[PET-MAD-S 1.6 (machine-learned potential)] W2MoN3 (space group R3) (remark: without LO-TO splitting): highest zone-center phonon = 720 cm⁻¹
[PET-OMat-S (machine-learned potential)] Mn2NCl (space group P3m1) (remark: without LO-TO splitting): highest zone-center phonon = 622 cm⁻¹